scalar-relativistic MP2 gives a neutral Ru atom interacting with a neutral Ir atom in vacuum (energy: CM frame, scattering: classical, potential: repulsive part, state: lowest found) (remark: not checked against measurements; far from CCSD(T), as second order isn't enough) an elastic momentum-transfer cross section Q$_m$ at 100 eV of 4.82 Å².
transition-state theory on r2SCAN+rVV10 gives the reaction Si-O + NH3 → Si-NH2 + H-O of one molecule with one Si-O bond in Al$_2$SiO$_5$ glass (single representative site, bond length 1.61 Å, bond angle 150° at the leaving O, nearest neighbors 4 O for the attacked Si and 1 Si and 1 Al for the leaving O) (remark: not checked against measurements; a learned potential made the glass; other bonds change too; the highest of 2 saddles; includes the molecule's move from another atom, where it may react more easily; the attacked bond doesn't fully break; a higher saddle may lie on the way; no tunnelling or back reaction) a base-10 logarithm of the ZPE-inclusive rate prefactor in s⁻¹ at 25 °C of 14.0, a base-10 logarithm of the ZPE-inclusive rate prefactor in s⁻¹ at 400 °C of 13.5 and a base-10 logarithm of the ZPE-inclusive rate prefactor in s⁻¹ at 900 °C of 13.4.
RPBE//rev-vdW-DF2 predicts that the reaction Ir(CH2CCH2)(CO)3* → Ir(CO)3* + CH2CCH2* on Ir(211) (remark: this method puts whole depositions too far uphill) has a reaction energy with each species adsorbed separately of -1.39 eV.
PBE0-D3(BJ)/SMD//B3LYP-D4 predicts that the aqueous cleavage of the Ge-N bond of Ge(OH)3-NHGeH3 (a cluster model of germanium oxynitride) by HF with H3O⁺ (reactants plus 3 explicit H2O, preformed etchant complex conc. 1 M, associative mechanism) (remark: this method missed its lab check) has a largest free energy barrier at 25 °C measured from the reactants or any preceding minimum of 54.7 kJ mol⁻¹ and a log10(k$_{Eyring}$/s⁻¹) per bond at 25 °C with 1 mol/L pre-associated etchant of 3.2.
B2GP-PLYP-D3(BJ)//ωB97X-D3(BJ) gives the gas-phase dissociative electron attachment e⁻ + AlMe(acac) → AlMe + acac⁻ (acac: acetylacetonato) (remark: not checked against measurements) a thermochemical reaction threshold ΔE(0 K) of 1.36 eV.
transition-state theory on r2SCAN+rVV10 gives the reaction HfCp2Cl2 → Hf(C5H5)2Cl* + Cl* (HfCp2Cl2 = dichlorobis(cyclopentadienyl)hafnium) at a full inhibitor layer of (dimethylamino)trimethylsilane (bound by SiMe3(NMe2) → SiC5H14N* + ½ H2; 1.9 per nm²), less one molecule per cell, on bare ruthenium(0001) (10 Pa gas pressure, 1.57 nm² cell) (remark: not checked against measurements; from a constrained structure, not a true saddle; the product can fall back, so it assumes a further step that takes 1 s; with estimated vibrations) a log10 of the net rate per site in s⁻¹ at 150 °C, for this reaction in the absence of competing ones of 1.4, a log10 of the net rate per site in s⁻¹ at 250 °C, for this reaction in the absence of competing ones of 1.3 and a log10 of the net rate per site in s⁻¹ at 350 °C, for this reaction in the absence of competing ones of 1.1.
rev-vdW-DF2 on r2SCAN+rVV10 geometries gives one H2 molecule in Si$_2$N$_2$O glass (in one cell's bottleneck window, ringed by 5 silicon and 5 nitrogen atoms, centered 2.09 Å from the nearest atom of the unperturbed matrix, closest approach 2.21 Å between hydrogen and oxygen) (remark: not checked against measurements; a learned potential made the glass) an E$_a$ for permeation (highest transition state on the easiest route through the glass vs. the free gas) of 1.10 eV and a diffusion barrier (highest point on the lowest-barrier path through the glass, relative to the lowest-energy site) of 1.08 eV.
PBEsol ΔSCF on HSE06 geometries predicts that a Si atom (bonded to 4 O at 1.60 to 1.61 Å; 4.0 Å into the amorphous SiO2 from the interface) in a stack of nitrided SiO$_2$ layer on (001)-oriented Si (remark: atoms' shifts narrowly missed their lab check; one small model of the interface; the frozen core made Si's shifts 12% too large in test molecules; includes this model's interface dipole) has a Si 2p XPS peak shift towards higher binding energy from the average position inside the elemental silicon of 3.51 eV, a ΔE$_B$(Si 2p, initial state) relative to the Si interior mean of 1.28 eV and a final-state contribution to the Si 2p core-level shift relative to the mean line inside the silicon of 2.23 eV.
collision-limit rate theory on PBE0-D3(BJ)//ωB97X-D3(BJ) predicts that gas-phase ligand exchange between MoO$_2$Cl$_2$ and BH$_3$ to form MoH(O)$_2$Cl and BH$_2$Cl (remark: not checked against measurements; no saddle was found, and the real rate may be far lower; a second search found a slower path, over a saddle) has a decadic logarithm of an upper limit on the reaction rate constant in cm³ per molecule per second at 100 °C in the high-pressure limit of -12.2, a decadic logarithm of an upper limit on the reaction rate constant in cm³ per molecule per second at 200 °C in the high-pressure limit of -11.3, a decadic logarithm of an upper limit on the reaction rate constant in cm³ per molecule per second at 300 °C in the high-pressure limit of -10.7 and a decadic logarithm of an upper limit on the reaction rate constant in cm³ per molecule per second at 400 °C in the high-pressure limit of -10.3.
r2SCAN meta-GGA gives an O atom (bonded to 1 In, 1 Ga and 2 Zn; 2.68 Å from the defect) at interstitial H (charge -1; as H on metal; nearest metals Zn at 1.7 Å, In at 1.8 Å, Ga at 2.9 Å, Zn at 3.0 Å and In at 3.2 Å) in InGaZnO$_4$ in the amorphous phase (remark: such values missed their lab check; a learned potential made the glass; usually not the lowest form at this charge; includes a lasting rearrangement of the glass) a ¹⁷O NMR quadrupolar coupling parameter C_Q of 1.48 MHz and an asymmetry parameter of the nuclear quadrupole interaction of 0.36.
HSE06 hybrid DFT gives a substitutional nitrogen impurity (N_O) in amorphous In-Ga-Zn-O of composition In:Ga:Zn = 2:1:1 (3-site mean, cations around the defect anion: 3 In and 1 Zn, E$_C$ − E$_F$ = 0, ref. ½N$_2$ and ½O$_2$) (remark: a learned potential made the glass; not checked against measurements, and a related check on crystals missed; a single hole may be bound too weakly) an E$_{form}$, charge state 0 of 5.06 eV.
PBEsol ΔSCF on r2SCAN geometries gives $\mathrm{C_{S}}$-$\mathrm{H_{i}}$ in 2H-molybdenum disulphide (2H polytype, at the measured lattice, charge -1, atom: Mo with 1 C at 2.11 Å and 5 S at 2.40 to 2.41 Å, 2.1 Å from the defect) (remark: such values missed their lab check, which had only other elements) a ΔE$_B$(Mo 3d) relative to the perfect crystal of -0.62 eV.